First-principles data

Formula	System	Method	Remark	¹⁷O Fermi contact term [MHz]	Anisotropic ¹⁷O hyperfine coupling constant b (A∥ = a + 2b) [MHz]
baddeleyite-type HfO2	Mg–C defect pair (MgHf–CO), charge 0, spin 1, on the O site with 3 Hf at a mean 2.08 Å, about C1 symmetry, nucleus: O with 3 Hf at 2.02 to 2.11 Å, 2.73 Å from the atom with the most spin	r2SCAN on HSE06 geometries	the ground state is unsure; in a test radical the isotropic part was over 25% off the all-electron value	-9.66	-3.35